{"formula": "a-InGaZnO4 model prepared by cooling at 3 K/ps", "case": "O atom (neighbours Ga at 1.94 Å (which has 5 O), Zn at 2.06 Å (4 O), In at 2.25 Å (5 O), In at 2.31 Å (5 O); 2.73 Å from the defect) at an O vacancy holding one H (charge +1; as H on metal; the missing O was bonded to 3 In and 1 Zn; nearest metals Zn at 2.0 Å, In at 2.0 Å, In at 2.7 Å, In at 3.1 Å and Ga at 3.3 Å)", "xc": "LAK ΔSCF on r2SCAN geometries", "remark": "not checked against measurements; a learned potential made the glass; without the cell's charged background, about 0.2 eV higher per unit of positive charge", "O 1s binding energy relative to the average for oxygen in the defect-free film [eV]": 0.17}